Compound	Space group	Case	Theory	Electron affinity [eV]	measured
ilmenite magnesium titanate (10-11) surface	-	t<sub>film</sub> = 16.7 Å	DFT (PBEsol)	2.81	-
ordered Ba<sub>0.25</sub>Ca<sub>0.75</sub>Se (110) surface	P4/mmm, #123	t<sub>film</sub> = 15.3 Å	EV93	1.67	-
tetragonal hafnium oxide (100) surface	-	t<sub>film</sub> = 3.6 Å	WC	2.25	HfO2 (phase not stated): electron affinity = 2.7 eV
Y<sub>2</sub>GeCl<sub>2</sub>	P-3m1, #164	2D form, 1 ML	rVV10	4.28	-
MgLa<sub>2</sub>O<sub>4</sub> (110) surface	Cmce, #64	t<sub>film</sub> = 5.0 Å	DFT (r2SCAN)	1.10	-
LaOAt	-	Se substituting for O in a sheet, 1 in 8	hybrid DFT (HSE06)	2.45	-
CuInO<sub>3</sub> (11-20) surface	R3m, #160	t<sub>film</sub> = 5.1 Å	DFT (PBEsol)	5.58	-
MgZn3O4	P21/m	(010) surface, 7.5 Å film	DFT (LDA)	4.93	-